We ran HSE06 on the calcium-nitrogen pair (Ca_Al–N_O) in alpha-alumina (charge +1, spin 1/2, about C1 symmetry, nucleus: Al with 6 O at 1.83 to 2.01 Å, 2.63 Å from the atom with the most spin) (remark: this charge is never the stable one; the isotropic part lacks core polarization) and found that its isotropic ²⁷Al hyperfine coupling a is 16.2 MHz and its axial ²⁷Al hyperfine coupling b (A∥ = a + 2b) is 1.70 MHz.